{"formula": "ZrO2(-111) (monoclinic, fluorinated surface, 18.0 F/nm²)", "case": "reaction Zr* + 4 F* + 3 C2H6(g) → Zr vacancy + ZrF(C2H5)3(g) + 3 HF(g) at a top Zr atom (originally bonded to 6 F; already out on the surface, 6.4 Å from its lattice site), for a reconstructed variant of the surface, lateral cell area 1.33 nm²", "xc": "r²SCAN+rVV10", "remark": "this method missed its lab check on which materials etch; the last uptake includes an O atom's return to its site; the surface has many rebuilt forms, and lower ones may exist; the surface is metastable, as it has a lower form", "ΔE_rxn per atom removed (overall reaction) [eV]": 10.13}
{"formula": "(001) facet of SnF4", "case": "reaction Sn* + 4 F* + 3 CH3COOH(g) → Sn vacancy + SnF(CH3COO)3(g) + 3 HF(g) at a top Sn atom (originally bonded to 6 F), A = 1.65 nm² per surface cell", "xc": "rev-vdW-DF2//r²SCAN+rVV10", "remark": "r2SCAN+rVV10 missed its lab check on which materials etch", "ΔE_rxn per atom removed (overall reaction) [eV]": 2.65}